Compound  Symmetry  System  Functional  Remark  Net spin moment of the cell [μB]  Largest spin moment on one atom [μB]
trigonal HgZn$_{3}$S$_{3}$Se  P3m1  Au atom occupying a Hg lattice site (Au$_\text{Hg}$), 1 out of 4  HSE06  doubtful  0.000  0.000
cubic CsRbTeBr$_{6}$  F$\bar{4}$3m  neutral Rb vacancy (V$_\text{Rb}$), 36-atom supercell  PBE+D3  -  0.966  0.041
trigonal Sn$_{3}$PtSe$_{8}$  P$\bar{3}$m1  neutral Se vacancy (V$_\text{Se}$) (site 3 of 4), 36-atom supercell  rVV10  doubtful  0.308  0.025
Ga2PAs  R3m  neutral Ga-on-P antisite (site 1 of 2), 32-atom cell  PBEsol  doubtful  0.109  0.014
BiSbSe$_{2}$Te  -  Cl atom occupying a Se lattice site (Cl$_\text{Se}$) (next to 1 Bi and 2 Sb) in a sheet, 1 out of 8  PBEsol  doubtful  0.491  0.023
tetragonal MgZnSe$_{2}$  P$\bar{4}$m2  Fe atom occupying a Mg lattice site (Fe$_\text{Mg}$), 1 out of 8  PBE  -  4  3.171
wurtzite aluminum arsenide  -  neutral Al antisite on the As site (Al$_\text{As}$), 36-atom supercell  PBE+D3(BJ)  doubtful  0.349  0.028
ScCu2InO4  P2/m  neutral O interstitial, 32-atom cell  r2SCAN  -  2  0.421
orthorhombic K$_{2}$TaNbO$_{6}$  Pmm2  Zr atom occupying a Ta lattice site (Zr$_\text{Ta}$), 1 out of 4  PBE  doubtful: the moment doesn't fit the electron count, so bands are partly filled on this k-mesh  0.832  0.056
trigonal B$_{3}$P$_{2}$Sb  P3m1  neutral P vacancy (V$_\text{P}$) (site 1 of 2), 24-atom supercell  PBE  -  0.998  0.314
trigonal In$_{2}$Ga$_{2}$SSe$_{3}$  P3m1  Cd atom occupying a Ga lattice site (Cd$_\text{Ga}$) (next to 1 Ga and 3 Se), x_Cd = 25%  PBE+D3(BJ)  doubtful  0.156  0.057
hexagonal InGaO$_{3}$  P6$_{3}$/mmc  Cd atom occupying a Ga lattice site (Cd$_\text{Ga}$), 1 out of 6  PBE  -  1  0.141
tetragonal Hf$_{3}$ZrO$_{8}$  I$\bar{4}$2m  neutral interstitial H atom (H$_\text{i}$), 24-atom supercell  PBE  doubtful  0.276  0.025
MoWSe4  P-6m2  neutral W vacancy, 24-atom cell  PBE  doubtful: the moment doesn't fit the electron count, so bands are partly filled on this k-mesh  0.745  0.098
rhombohedral InZnScO4  R3m  boron replacing zinc, on 1 of 4 sublattice sites  r2SCAN  doubtful  0.124  0.029
CoCO3  R-3c  Ni substituting for Co, 1 in 8  SCAN  -  1  2.710